First-principles data

| Crystal | Symmetry | Case | Method | Remark | Result |
|---|---|---|---|---|---|
| NbW2MoCo8 | P-4m2 | Bi substituting for W, 1 in 4 | PBEsol | doubtful: two programs disagree under PBEsol | cell spin magnetic moment 1.998 μB |
| MgZnSn6O8 | - | sheet | LAK | doubtful: it includes the strain energy of another functional's geometry | mixing energy relative to isostructural MgSn3O4 and ZnSn3O4 sheets 2.004 meV atom⁻¹ |